Computed values

When TiNi (Pm-3m) is measured, the bulk modulus is 140 GPa (B2). We ran r²SCAN on CsCl-type titanium nickelide and found that its bulk modulus is 175 GPa. We ran r²SCAN on Gd2SiO4(CO3) (P-1) and found that its bulk modulus is 123 GPa. When Ti₂CAs (P6₃/mmc) is calculated with r²SCAN, the bulk modulus is 182 GPa. When As₈Se₉ (R3̄m) is calculated with r2SCAN+rVV10, the bulk modulus is 40 GPa.